Crystal	Space group	System	Theory	Remark	Result
copper zinc lead oxide (Cu2ZnPbO4)	C2/m, no. 12	lattice parameters set to Cu2ZnSnO4 values	PBEsol	-	density of states within about 0.2 eV of the Fermi level 0.323 states/eV per atom
cesium potassium gold antimonide (Cs3K2AuSb2)	R-3m, no. 166	(0001) plane strained biaxially by +2.4%, remaining dimensions unchanged	PBEsol	without LO-TO splitting	highest zone-center phonon 164 cm⁻¹
In3P2As	P-3m1	-	r²SCAN	-	phonon-limited resistivity at 300 K 44.8 μΩ cm
intermetallic ScTi	Pmma, no. 51	-	LDA	-	volume 18.9 Å³ per atom
intermetallic ScPdIn2	P4/mmm, no. 123	-	PBEsol	-	volume 19.3 Å³ per atom
intermetallic AgNi2Au2Sn	Imm2, no. 44	-	WC	-	volume 16.4 Å³ per atom
tantalum titanium carbide (TaTi5C3)	P31m, no. 157	-	LDA	-	density of states within about 0.2 eV of the Fermi level 0.937 states/eV per atom
SrCuO2	Cmcm	+2.4% shear strain between [010] and [001]	BLYP	-	density of states within about 0.2 eV of the Fermi level 0.173 states/eV per atom
intermetallic Ti6IrPd	I4/mmm, no. 139	-	WC	-	theoretical band gap 0.00 eV
HfMgSiO5	C2/c, no. 15	-	HSE06	-	theoretical band gap 6.09 eV
magnesium lanthanum nitride (MgLa2N2)	I4/mmm, no. 139	-	WC	-	density of states within about 0.2 eV of the Fermi level 0.373 states/eV per atom
intermetallic WRu2	P6_3/mmc, no. 194	-	PBEsol	-	resistivity times mean free path, ρλ (along c) 6.844 10⁻¹⁶ Ω m²
barium zinc silicide (Ba2ZnSi)	Amm2, no. 38	-	r²SCAN	-	density 4.514 g/cm³; mean distance to the nearest neighbour 3.006 Å; lattice constant a 4.432 Å; lattice constant b 4.853 Å; lattice constant c 12.59 Å; mean distance from the Zn site to its 2 nearest neighbours 2.576 Å
Mo3WSSe7	P3m1, no. 156	external pressure of 6 GPa	SCAN	-	theoretical band gap 0.54 eV
RbRhO2	R-3m	-	WC	-	theoretical smallest direct gap 1.591 eV
Ge3Si	R3m, no. 160	-	PET-OMAD-S (machine-learned potential)	-	elastic constant C44 37.54 GPa; Poisson's ratio (Hill average) 0.248; Vickers hardness (empirical estimate) 6.407 GPa; longitudinal speed of sound in a polycrystal 5.217 km/s; transverse speed of sound in a polycrystal 3.021 km/s; elastic Debye temperature 356.5 K
potassium hydrogen sulfide	P2_1/m, no. 11	-	r²SCAN	without LO-TO splitting	highest zone-center phonon 2652 cm⁻¹
AlCuSSe	Cc, no. 9	-	r²SCAN	-	hole mass (harmonic mean over directions) 0.604 m_e; highest zone-centre vibration of the computed cell 430.0 cm⁻¹
intermetallic SrMg2In2	I4/mmm, no. 139	-	HISS	-	lowest optical phonon at the zone centre (negative if imaginary) 52.62 cm⁻¹
Mg2Cd2SSe3	P3m1	+1% biaxial strain in the (11-20) plane	PBEsol	-	volume 26.5 Å³ per atom
scandium zinc aluminum oxide (ScZnAlO4)	R3m, no. 160	-	PBEsol	without LO-TO splitting	highest zone-center phonon 695 cm⁻¹
calcium sulphate	I4_1/amd, no. 141	-	HSEsol	-	theoretical band gap 7.94 eV
copper mercury indium telluride (CuHgInTe3)	P1, no. 1	-	HSE06	-	theoretical band gap 0.52 eV
Pb3Zn2S3Se2	R-3m, no. 166	-	PET-MAD-S 1.6 (machine-learned potential)	-	volume 23.1 Å³ per atom